Calculated properties

| Compound | System | Theory | Remark | ΔE‡ (relative to the separated gas molecule and glass) [eV] | Ea (from the molecule's lowest state next to the bond) [eV] |
|---|---|---|---|---|---|
| amorphous SiO2 of low density | reaction Si-O + H2O → Si-OH + H-O of one molecule with one Si-O bond, mean over 3 typical bonds | r²SCAN+rVV10 | barely checked against measurements; the glass is a bond-switching model; probably about 0.2 eV too low, to judge by coupled cluster on molecules | 1.28 | 1.62 |